First-principles data

At the HSE level, YAg3Cl6 (space group R-3) shows a computed smallest direct gap of 4.57 eV and a computed band gap in the presence of spin-orbit coupling of 4.40 eV. At the r²SCAN level, Sr4HfO6 (space group R-3c, no. 167) shows a computed smallest direct gap of 4.39 eV and a computed band gap in the presence of spin-orbit coupling of 4.29 eV.